TmTl(100) on InS(100), fit 2; r2SCAN+rVV10; shortest interatomic distance across the interface: 2.56 Å; interface dipole Δ: -2.44 eV
Al(111) on Na$_{2}$O(111); r2SCAN+rVV10 (remark: this method failed a lab check: work of separation); work of separation (WoS): 0.667 J/m²
1T-TaS$_{2}$/GaS monolayer junction; r2SCAN+rVV10 with HSE06 band edges (remark: this method failed a lab check: a barrier's change between two contacts, against spectra); electron Schottky barrier: 1.66 eV; hole Schottky barrier: 1.62 eV
SrZrO3/BiScO3 on LaInO3(001); a dielectric-dependent hybrid + SOC (remark: this method failed a lab check: barrier for electrons); conduction band lineup (BiScO$_{3}$ measured from SrZrO$_{3}$): -1.42 eV